Calculated properties

* TaSiC2 (space group P3m1): PET-MAD-S 1.6 (machine-learned potential) lowest ω_opt(Γ) (< 0 if imaginary) 180.6 1/cm
* GeSi3 (space group #115), biaxially strained by +3% in the (100) plane, cell otherwise fixed: Tersoff (force field) lowest ω_opt(Γ) (< 0 if imaginary) 208.3 1/cm
* InGaNAs (space group #160): PET-OMat-S (machine-learned potential) lowest ω_opt(Γ) (< 0 if imaginary) 68.86 1/cm
* B6N5P (space group #146), biaxially strained by -3.6% in the (0001) plane: GGA-PBEsol lowest ω_opt(Γ) (< 0 if imaginary) 379.0 1/cm, mean clamped-ion dielectric constant 5.703, direction-averaged n(0) 2.388, extraordinary minus ordinary refractive index 0.104
* hafnium dioxide (space group #60): GGA-PBEsol lowest ω_opt(Γ) (< 0 if imaginary) 103.0 1/cm, mean clamped-ion dielectric constant 4.729, direction-averaged n(0) 2.175; vs measured: HfO2 (phase not stated): electronic permittivity = 4 (refractive index squared), refractive index = 1.95 (infrared)
* ScGa2AlO6 (space group #146), biaxially strained by -2.25% in the (0001) plane, cell otherwise fixed: GGA-PBEsol lowest ω_opt(Γ) (< 0 if imaginary) 184.2 1/cm, mean clamped-ion dielectric constant 4.147, direction-averaged n(0) 2.036, extraordinary minus ordinary refractive index -0.044
* NbTaC2 (space group #123): PW91 lowest ω_opt(Γ) (< 0 if imaginary) 175.9 1/cm
* VGa2 (space group #181): MACE-MPA-0 (machine-learned potential) lowest ω_opt(Γ) (< 0 if imaginary) 60.62 1/cm
* TaW2 (space group Fmmm), +1.2% biaxial strain in the (001) plane: MACE-MPA-0 (machine-learned potential) lowest ω_opt(Γ) (< 0 if imaginary) 114.5 1/cm
* Ge2SSe, freestanding sheet, in-plane strain: -1%, biaxial: PET-MAD-S 1.6 (machine-learned potential) (remark: doubtful: it relaxed to a cell whose proportions differ from the given one's by over 8%) lowest ω_opt(Γ) (< 0 if imaginary) 43.38 1/cm
* vanadium diselenide, freestanding sheet: CHGNet 0.3.0 (machine-learned potential) lowest ω_opt(Γ) (< 0 if imaginary) 61.38 1/cm
* PtNiAl2 (space group #123), applied [010]–[001] shear of +1.12%: CHGNet 0.3.0 (machine-learned potential) lowest ω_opt(Γ) (< 0 if imaginary) 81.51 1/cm